Calculated properties

When Pb3Zr4C3 in R-3m is calculated with r2SCAN, the density is 8.78 g cm⁻³, the decomposition energy (negative if stable) is 30 meV per atom, the atomization energy per atom is 6.11 eV per atom and the N(EF) is 0.32 per eV per atom.
When Ga4Sc2O9 in C2/m is calculated with HSE06, the formation energy per atom is -2.55 eV per atom.
When a (010) slab of PtZn34HgTe36 in Pmm2 is calculated with PET-MAD, on structures that it relaxed and DFT didn't (remark: on the HgZnPtTe3 side of (010), next to Pt), the dissociative adsorption barrier of gas-phase H2 (MLIP, on MLIP-relaxed structures) is 0.96 eV, the ΔE‡(H2* dissociation, MLIP//MLIP) is 1.01 eV, the ETS for H2 dissociation (relaxed and evaluated with an ML potential) is 0.96 eV and the co-adsorption energy of neighbouring H2 fragments from a machine-learning interatomic potential at its own optimised geometries is 0.52 eV.
We ran r2SCAN on CoIn2 in Fddd and found that its density is 8.64 g cm⁻³, its decomposition energy (negative if stable) is 55 meV per atom, its atomization energy per atom is 3.13 eV per atom and its N(EF) is 0.50 per eV per atom. In experiments on CoIn2 (Fddd), the density is 8.68 g/cm³ (CuMg2 type).
When Y2GaSi in P21/m is calculated with r2SCAN, the computed Eg is 0.00 eV.
When a (100) slab of SnRh in P2_13 is calculated with r2SCAN, the γ_surf is 1.10 J/m^2.
When 10H-SiC in P3m1 is calculated with the study of doping limits (r2SCAN, against HSE06's band edges), the EC − EF at the n-type doping limit is -1.56 eV, the p-type dopability limit above the valence band edge is -0.66 eV and the lower of the two doping limits, each measured into the gap from its band edge is -1.56 eV.
When RhZn2Ga in Cmme is calculated with r2SCAN+rVV10, the bulk modulus B0 is 157 GPa.
We ran r2SCAN on a (11-2) slab of V4CsO8 in Cm (remark: may be polar) and found that its γ_surf is 0.44 J/m^2.
We ran r2SCAN+rVV10 on NbRbSe2 in P6_3/mmc and found that its bulk modulus B0 is 65 GPa.
When HfThC2 in R-3m is calculated with r2SCAN, the density is 11.48 g cm⁻³, the decomposition energy (negative if stable) is 171 meV per atom, the atomization energy per atom is 7.48 eV per atom and the N(EF) is 0.17 per eV per atom.
We ran r2SCAN+rVV10 on Sb2O3 in P-3m1 and found that its density is 5.33 g cm⁻³, its decomposition energy (negative if stable) is 41 meV per atom and its atomization energy per atom is 4.20 eV per atom. In the lab, Sb2O3 (phase not stated) shows a cohesive energy of 4.14 eV per atom (heats of formation). In the lab, Sb2O3 (valentinite, Pccn) shows a density of 5.79 g/cm³.
When HePd7Al12 in P3m1 (NM calculation) is calculated with r2SCAN, the density is 5.48 g cm⁻³, the atomization energy per atom is 4.20 eV per atom and the N(EF) is 0.189 per eV per atom.
We ran r2SCAN on Cu4CoI5 in P1 (remark: the magnetic order is undecided) and found that its total magnetic moment per atom is 0.20 μB/atom.
When CrCuP2S6 in P2_1/c is calculated with r2SCAN+rVV10, the interlayer sliding barrier is 2.07 meV/Å².
We ran r2SCAN on MnIr4 in P21/c and found that its total magnetic moment per atom is 0.00 μB/atom.
We ran r2SCAN+U with independent particles and HSE06's gap, where absorption reaches 1 per μm on LiCa6Co(SeO3)8 in I-4 (gap: HSE06, wavelength: 589, thickness: 500) and found that its photon energy at which the absorption coefficient reaches 1 μm⁻¹ is 1.80 eV.
We ran r2SCAN on a (20-1) slab of TaTbNd2N4 in C2/c (remark: on (20−1), N next to Nd, H to N and Nd) and found that its r2SCAN activation energy for dissociation of adsorbed NH3 is 0.41 eV and its ETS(NH3 dissociation, r²SCAN) is -0.29 eV.
We ran r2SCAN+rVV10 on AgTa3V2O13 in R-3c and found that its formation energy per atom is -2.65 eV per atom.
When Cs2BaSrSi2Te6 in C2 is calculated with HSE06, the computed Eg is 2.71 eV.
We ran r2SCAN+rVV10 on CaTh2N3F in R-3m and found that its bulk modulus B0 is 136 GPa.
We ran r2SCAN on a (110) slab of AgYBr4 in Cmmm (remark: perhaps lowered by a distortion) and found that its γ_surf is 0.06 J/m^2.
When Ga2ZnCuSi3BN8 in Pc is calculated with HSE06, the formation energy per atom is -0.77 eV per atom.
We ran r2SCAN+rVV10 on Ga4Zn2Se5S3 in P2_1 and found that its formation energy per atom is -0.80 eV per atom.
When Al13Cu2Ni12Ge2 in P-3m1 is calculated with r2SCAN, the density is 6.22 g cm⁻³, the decomposition energy (negative if stable) is 42 meV per atom, the atomization energy per atom is 4.61 eV per atom and the N(EF) is 0.30 per eV per atom.
When BaC2 in P3121 is calculated with derived from a search for surface states (r2SCAN), the semilocal Eg(surface)/Eg(bulk) is 92 %.
When CdPdSb in F-43m is calculated with r2SCAN, the bulk modulus B0 is 94 GPa.
We ran r2SCAN on Al8Ca3Na2Te16 in P222 and found that its formation energy per atom is -0.90 eV per atom.
When Sn2Ca5 in Cccm is calculated with r2SCAN, the V/N is 32.5 Å^3/atom.
When CuAsF6 in R-3 is calculated with r2SCAN, the total magnetic moment per atom is 0.00 μB/atom.
When Cu3Mg2Si in P4_132 is calculated with r2SCAN, the formation energy per atom is -0.23 eV per atom.
We ran r2SCANh on In7ZnCd15Cu8BS32 in P1 and found that its V/N is 22.5 Å^3/atom.